C8H12N4 (P-1, #2), uniaxial strain ∥ [001]: -2.4%
functional: HSE06+D3
remark: doubtful
harmonic mean of the directional hole effective masses: 8.253 m_e

CoPtNi2Si4 (I4mm, #107), biaxially strained by +2.4% in the (001) plane
functional: r2SCAN+rVV10+SOC
average volume per atom: 12.1 Å³/atom

Mn2Ga3 (P-3m1, #164), biaxially strained by -2.4% in the (0001) plane
functional: GGA-PBEsol
strain energy: 17.77 meV/atom
average in-plane stress (tensile positive): -8.681 GPa

BaAt2 (P-3m1, #164)
functional: MVS
harmonic mean of the directional hole effective masses: 0.835 m_e

Zr2NiGa3 (R-3m)
functional: PET-OMat-S (machine-learned potential)
remark: without LO-TO splitting
ω_max(Γ): 283 cm-1

Nb2TaMo6 (C2/m, #12)
functional: SevenNet-l3i5 (machine-learned potential)
bulk modulus B_0: 240 GPa

Rb2Sc2Sb2S (I4/mmm)
functional: PET-MAD-S 1.6 (machine-learned potential)
Voigt–Reuss–Hill shear modulus: 19.25 GPa
VRH Young's modulus: 47.23 GPa
C11: 88.55 GPa
C12: 18.14 GPa
C13: 7.09 GPa
C33: 40.02 GPa

PuSi (Fm-3m, #225)
functional: r²SCAN
remark: not the ground state
density of states N(E) averaged over approximately E_F ± 0.2 eV: 2.990 states/eV per atom
average Fermi velocity: 1.617 10⁵ m/s
spin polarization P close to the Fermi level: 61.08 %
maximum local spin moment: 4.837 Bohr magnetons
total-energy difference E − E_Pnma: 531.4 meV/atom